First-principles data

At the r²SCAN, quasi-harmonic to first order level, monoclinic lanthanum niobate (No. 13) shows a r²SCAN linear thermal expansion coefficient α$_c$ at 300 K of 9.8 10⁻⁶/K. When LaNbO4 (monoclinic fergusonite-type, C2/c) is measured, the linear thermal expansion coefficient is 17.3 10⁻⁶/K (average below the monoclinic-tetragonal transition).